| Compound | Space group | Method | Result |
|---|---|---|---|
| orthorhombic As1 Te1 Ti1 | Immm | r2SCAN | electrons per atom (filled shells, Ti 3d) 2.9; band centre from the Fermi level (filled shells, Ti 3d) -1.99 eV; electrons per atom (filled shells, As 4s) 1.7; band centre from the Fermi level (filled shells, As 4s) -11.05 eV; electrons per atom (filled shells, As 4p) 3.6; band centre from the Fermi level (filled shells, As 4p) -3.30 eV |
| SrMgAl | Imma | r2SCAN | electrons per atom (filled shells, Al 3p) 3.1; band centre from the Fermi level (filled shells, Al 3p) -1.83 eV |
| orthorhombic Br4 K2 Pb1 | Cmmm | r2SCAN+rVV10 | field gradient Vzz (K) -0.62 ×10²¹ V/m²; field gradient's asymmetry (K) 0.46; quadrupole coupling size (K) 0.908 MHz; highest NQR line (K) 0.469 MHz; field gradient Vzz (Pb) 5.19 ×10²¹ V/m²; field gradient's asymmetry (Pb) 0.47 |
| monoclinic Cr2 Mo2 V3 | C2/m | r2SCAN | largest spin moment within a sphere 1.67 μB |